DFT results

formula	symmetry	theory	remark	ΔH_f [eV/atom]	measured
ordered Pb2CdSe2.5Te0.5	P-3m1	r²SCAN+SOC	-	-0.55	-
CsK4CuO2Se	P4/mmm	MACE-MPA-0 (machine-learned potential)	-	-1.13	-
Ti5VC6	P-3m1	HSE06	doubtful: it includes the strain energy of another functional's geometry	-0.95	-
Ni2GaZn	P6_3/mmc	HSE06	doubtful: it includes the strain energy of another functional's geometry	-0.24	-
LaY2HfO	P4/mmm	SCAN+rVV10	-	-1.20	-
RhPt2Al4	R-3m	optPBE-vdW	-	-1.03	-
Sc2GaAl2N5	R3m	r²SCAN	-	-1.41	-
Ta5Si	R-3m	SevenNet-0 (machine-learned potential)	-	-0.10	Ta5Si (phase not stated): formation enthalpy = -135 kJ/mol (298 K)
ordered ZnS0.25Te0.75	I-42m	r²SCAN+D4+SOC	-	-0.64	-
NbZn3Pt4	I4/mmm	HSE06	-	-0.58	-
KAlS2	P-4m2	RPA@r²SCAN	-	-1.46	-
MgCu	Cmcm	HSE06	doubtful: it includes the strain energy of another functional's geometry	-0.06	-
B5P2AsSb2	R3m	GGA-PBEsol	-	0.09	-
ordered Rb0.5Li0.5NaSe0.5S0.5	Imm2	MACE-MPA-0 (machine-learned potential)	-	-0.96	-
LaSnSbO6	P312	r²SCAN	-	-2.35	-
ordered RbTa0.5Nb0.5O3	R3m	r²SCAN	-	-2.80	-
Ta2NbSi3C6	P3m1	GGA-PBEsol	-	0.05	-
CrIrTe	Cmcm	HSE06+D3(BJ)	-	0.08	-
MgIn2Se2Te2	P1	PET-OMat-S (machine-learned potential)	-	-0.62	-
PbCd3Zn2Se6	Cm	r²SCAN+SOC	-	-0.69	-
ordered Mg0.125Zn0.875S0.125Se0.875	P3m1	optB88-vdW	doubtful: it includes the strain energy of another functional's geometry	-0.81	-
Zr2Ag3	P4/nmm	GGA-PBEsol	-	-0.12	-
Ba2NiCu	R3m	optPBE-vdW	-	-0.11	-
ordered PtCo2Al0.5Ga2.5	I4/mmm	optPBE-vdW	-	-0.36	-
SrBaNH	R3m	RPA@r²SCAN	-	-0.66	-
AuMg5	P-62m	LDA	-	-0.25	-
PdAu2InSb2	P-4m2	TPSS	doubtful: it includes the strain energy of another functional's geometry	0.01	-
Ag3Al2GaO6	C2/m	vdW-DF2	-	-1.95	-
ordered Mg0.4Zn0.6S0.2Te0.8	R3m	PET-OMAD-S+D3(BJ) (machine-learned potential)	-	-0.52	-
ScCuOSe	P4/nmm	LAK	doubtful: it includes the strain energy of another functional's geometry	-1.99	-
ordered Hg0.5Zn0.5Se0.625S0.375	P1	r²SCAN+D4	doubtful: it includes the strain energy of another functional's geometry	-0.57	-
Pb2Hg2Zn3Te7	R3m	HSE06	-	-0.38	-